the aqueous equilibrium [Sn(NH3)3(H2O)2]²⁺ + NH3 ⇌ [Sn(NH3)4]²⁺ + 2 H2O
functional: ωB97M-V/SMD//B3LYP-D4 with 12 explicit outer waters
remark: this method missed its lab check; the method's mean absolute error on like measurements is 1.8 log units
log₁₀ K_bind (25 °C): 0.6
ΔrG⦵(25 °C): -3.2 kJ mol⁻¹

YAG (Y3Al5O12) in Ia-3d, #230, As substituting for Y, at the chemical-potential limit giving the lowest formation energy, Δμ(As) = 0 eV, Δμ(Y) = -6.7 eV (elemental references)
functional: r²SCAN with HSE06 band edges
remark: not checked against measurements
formation energy in the +2 charge state with the Fermi level at the valence band maximum: -1.15 eV
formation energy in the +1 charge state with the Fermi level at the valence band maximum: 0.34 eV
formation energy in the 0 charge state with the Fermi level at the valence band maximum: 2.00 eV
formation energy with the Fermi level at midgap: 2.00 eV

otherwise hydrogen-terminated Si(110) surface, band of the Si-H stretch of SiH bonded to Si (one mode per cell) at the reacting site after the step SiH3* → SiH* + H2(g) (at two bonded surface atoms (Si-SiH3 and Si-H)), cell covering 1.3 square nanometres
functional: GGA-PBEsol
remark: the product may have lower forms
harmonic vibrational frequency: 1936 cm-1

atomic F adsorbed on 4H-SiC(0001), with one H on each top Si atom, 1.02 adsorbates per nm²
functional: r²SCAN+rVV10
remark: at best metastable, as a reacted form is lower in r2SCAN+rVV10; a bond of the surface opens
d_min(F_ads-Si_surf): 1.63 Å

the aqueous cleavage of the Ge-F bond of Ge(OH)3-F by water, 3 further explicit waters, in pure water, associative path
functional: ωB97M-V/SMD//B3LYP-D4
remark: this method missed its lab check; in ωB97M-V/SMD it lies below a neighboring minimum, so is no barrier from that side
Gibbs energy ΔG of transition state 2 (transfer of hydrogen) relative to the infinitely separated reactants at 25 °C: 11.4 kJ mol⁻¹

gas-phase reaction SiPh(OMe)3 → SiHPh(OMe)2 + HCHO
functional: transition-state theory on CCSD(T)//PBE0-D3(BJ)
remark: not checked against measurements
log10 k∞ (s⁻¹) at 200 °C: -22.5
log10 k∞ (s⁻¹) at 300 °C: -16.3
log10 k∞ (s⁻¹) at 400 °C: -12.0

clean Ge(100)-p(2×2) with buckled dimers, surface Ge atom (bonded to 3 Ge, and to Si of the adsorbate; 0.5 Å below the adsorbate-free surface's top heavy atom) beside reacted SiHCl3 (split into Cl2HSi (on Ge) and Cl (on Ge)), adsorbate coverage of 0.78 per nm²
functional: r²SCAN+rVV10
remark: other products may be lower
shortest Ge–Ge bond length: 2.45 Å
max. Ge-Ge bond distance: 2.51 Å
d(Ge–Si_ads): 2.36 Å

SiH2F(a) → SiHF(a) + H(a) on the Si-terminated (10-12) face of TaSi2
functional: r²SCAN+rVV10//rev-vdW-DF2
remark: not checked against measurements; the surface itself rearranges
reaction energy with each species adsorbed separately: -0.37 eV

tetragonal PdCd in P4/mmm, #123
functional: TASK
remark: not checked against measurements
(ρ₀λ)_a, constant mean free path: 14.1 ×10⁻¹⁶ Ω m²
product of bulk resistivity and electron mean free path for current along c, with constant mean free path: 8.62 ×10⁻¹⁶ Ω m²
directionally averaged resistivity–mean free path product, constant-λ approximation: 11.6 ×10⁻¹⁶ Ω m²

W in hcp Ru at the symmetric tilt grain boundary with boundary plane (10-13) and rotation axis [1-210], Γ = 1/0.67 atoms/nm²
functional: GGA-PBEsol
remark: only its sign in r2SCAN was checked against measurements
Rice-Wang change in work of separation per solute atom, solute at its most stable site on either fracture surface (negative if embrittling): 0.05 eV

two-atom system of uncharged Kr and Ru in free space, lowest-energy state found, with respect to the isolated atoms
functional: scalar-relativistic PBE0
remark: not checked against measurements
potential energy of interaction with the atoms 0.8 Å apart: 477.5 eV
potential energy of interaction with the atoms 0.9 Å apart: 301.1 eV
potential energy of interaction with the atoms 1 Å apart: 189.7 eV
potential energy of interaction with the atoms 1.1 Å apart: 120.5 eV
potential energy of interaction with the atoms 1.2 Å apart: 77.23 eV
potential energy of interaction with the atoms 1.3 Å apart: 50.22 eV

the gas-phase dissociative electron attachment e⁻ + AlHF → AlH + F⁻
functional: ωB97M-V//ωB97X-D3(BJ)
remark: not checked against measurements
thermodynamic threshold (T = 0 K): 1.78 eV

SiH2SiH2 on the Co/Si-terminated (100) surface of CoSi
functional: optB88-vdW//rev-vdW-DF2
remark: the same calculation in rev-vdW-DF2 missed its lab check
formation energy w.r.t. SiH4(g) + H2(g): -1.83 eV

unmodified copper (111), ordered monolayer of the thiol C11H24OS (R-SH → RS* + ½ H2, R = 11-hydroxyundecyl), 3.64 molecules per square nanometre, with 1 in the computational cell
functional: rev-vdW-DF2
remark: not checked against measurements; without the metal adatoms that real thiolates bind
ΔE_rxn per molecule (vs uncoated surface + gas, negative if favourable): -2.10 eV
energy change per unit area on reaction of the gas with the uncoated surface (negative if energy is released): -7.6 eV/nm²

TiSi in Pnma, free-standing 0.85 nm diameter [010] nanowire, 14 atoms per repeat, as Ti7Si7
functional: RPBE on rescaled r²SCAN geometries
max. site magnetic moment: 1.32 μB
algebraically smallest magnetic moment on any atom (largest moment defined as positive): -0.02 μB
Σμ_i over all atoms in the 14-atom cell: 3.07 μB

zinc-blende GeSi in F-43m, Cu on Ge's site, ordered model, charge -1, no free-carrier scattering, 1e20 defects/cm³
functional: HSE06 (partly with r²SCAN force constants) + T-matrix and Boltzmann transport
remark: the same calculation in r2SCAN missed its lab check on dopants that give free carriers; rough, as its electronic state depends on the k-points; the real, disordered material conducts heat much less well; the force constants are rough
mean phonon-defect scattering rate at 0.5 THz (force-constant perturbation only): 0.28 ns⁻¹
mean phonon-defect scattering rate at 1 THz (force-constant perturbation only): 7.9 ns⁻¹
mean phonon-defect scattering rate at 1.5 THz (force-constant perturbation only): 140 ns⁻¹
mean phonon-defect scattering rate at 2 THz (force-constant perturbation only): 220 ns⁻¹
mean phonon-defect scattering rate at 3 THz (force-constant perturbation only): 87 ns⁻¹
mean phonon-defect scattering rate at 4 THz (force-constant perturbation only): 73 ns⁻¹